DFT (PBEsol) predicts that the (110) facet of β-nickel monoaluminide (film thickness 10.2 Å) has a theoretical bandgap of 0.00 eV. In the lab, bulk NiAl (CsCl structure, Pm-3m) shows a band gap of 0 eV (metallic, no gap). HSE06 hybrid DFT predicts that Al3Sb2P (I-4m2) has a theoretical bandgap of 1.49 eV. HSE06 hybrid DFT predicts that the (11-20) facet of Al2NP (R3m) (film thickness 6.9 Å) has a theoretical bandgap of 2.22 eV. PBE0@PBE gives the (110) surface of zinc-blende SiGe (F-43m) (21.8 Å film, hydrogen-capped) a theoretical bandgap of 2.03 eV. When Si0.5Ge0.5 (alloy, amorphous) is measured, the optical gap is 1.45 eV (film, hydrogenated a-Si,Ge:H, about 50 at.% Ge, glow discharge, Tauc plot). DFT (PBE) predicts that Sn3Ge4C3 (Cm) has a theoretical bandgap of 0.00 eV. PBE0 gives ScIn2Al3N6 (P3m1) a theoretical bandgap of 2.44 eV. DFT (PBEsol) predicts that the (110) surface of rock-salt BaTe (Fm-3m) (19.7 Å film) has a theoretical bandgap of 1.18 eV. DFT (PBEsol) gives the (110) facet of anatase (titanium dioxide) (film thickness 5.3 Å) a theoretical bandgap of 2.87 eV. In experiments on bulk TiO2 (anatase, I41/amd), the band gap is 3.23 eV. PW91 predicts that YMn6SnSi3Ge2 (P-6m2) has a theoretical bandgap of 0.00 eV. HSE06@PBE gives orthorhombic zinc silicon nitride (Pna2_1) a theoretical bandgap of 4.96 eV. r²SCAN+D3(BJ) gives Ga4Te2SeS (Cm) a theoretical bandgap of 1.04 eV. DFT-LDA predicts that the (010) facet of WRuO5 (Amm2) (film thickness 3.9 Å) has a theoretical bandgap of 0.00 eV. HSE06@PBE gives the (0001) surface of corundum-type In2O3 (R-3c) (7.4 Å film) a theoretical bandgap of 2.85 eV. In experiments on bulk In2O3 (corundum (α), R-3c), the optical gap is 3.7 eV. DFT (PBE) predicts that the (100) surface of rutile MoO2 (P42/mnm) (11.7 Å film) has a theoretical bandgap of 0.00 eV. DFT (PBE) gives the (11-20) facet of Nb4CNS2 (P-3m1) (film thickness 8.3 Å) a theoretical bandgap of 0.00 eV. HSE06 hybrid DFT gives the (001) facet of altaite (lead telluride) (film thickness 12.9 Å) a theoretical bandgap of 1.51 eV. Measurements on bulk PbTe (Fm-3m) find a band gap of 0.3 eV (approximate).